Computed values

Task: estimate the ωB97X-D3(BJ) result for gaseous CoCp(C4H6)⁻ (doublet, rearranged, anion of: (butadiene)(cyclopentadienyl)cobalt) (remark: a ground state's spin is unsure).
Answer: minimum internuclear distance r_min(Co–C) 1.946 Å